Computed values

LAK gives a neutral Zr vacancy in ZrTi3N4 (space group Pm-3m) (32-atom cell, from the pure elements) (remark: doubtful: it includes the strain energy of another functional's geometry) an E_form of 2.6 eV.
PBE predicts that HfZrSnSe6 (space group P312) (remark: doubtful: it includes the strain energy of another functional's geometry) has an E_f of -0.9 eV/atom.
PBE gives a (11-20) slab of Pd₂AgSn₂ intermetallic (space group No. 156) (8.9 Å film) a calculated energy band gap of 0.0 eV.
PBE predicts that a (100) slab of Ga₂Al₃PAs₄ (space group No. 119) (8.0 Å film) (remark: doubtful: it includes the strain energy of another functional's geometry) has an E_surf of 0.7 J/m².
HSEsol gives a (11-20) slab of In₄AlAs₂Sb₃ (space group No. 160) (6.8 Å film) a calculated Eg (direct) of 1.042 eV.
r2SCAN+D3(BJ) predicts that Se (space group C2) has a Voigt–Reuss–Hill shear modulus of 10.80 GPa, a modulus of elasticity (Hill average) of 27.28 GPa and a polycrystalline Poisson's ratio ν (Hill average) of 0.263. Measurements on Se (amorphous) find a shear modulus of 3.69 GPa (derived from measured elastic constants), a Young's modulus of 10.3 GPa (293 K) and a Poisson's ratio of 0.33.
PET-OMat-S (machine-learned potential) gives V4Co4Sn3Si (space group P-43m) an E_f of -0.2 eV/atom.
r2SCAN gives Cu substituting for Cd (site 2 of 5) in Cd5ZnS5Se (space group P3m1) (1 in 20) a lattice parameter a of 4.093 Å, a c-axis length of 20.32 Å, an average bond length at the dopant site (4 nearest neighbors) of 2.330 Å and a ΔV/V (per-atom volumes) of -1.606 %.